Calculated properties

InGaSeTe in No. 187 / DFT-LDA / volume per atom 27.9 A^3/atom
CsHgAlP₂ in No. 12 / PET-MAD-S 1.6 (machine-learned potential) / polycrystalline shear modulus in the Voigt-Reuss-Hill approximation 7.50 GPa / VRH Young's modulus 20.54 GPa / Poisson's ratio ν_H in the Hill approximation 0.370 / longitudinal wave speed c_L in a polycrystal 2.725 km/s / aggregate shear-wave velocity V_S 1.238 km/s / Debye temperature from elastic constants 135.8 K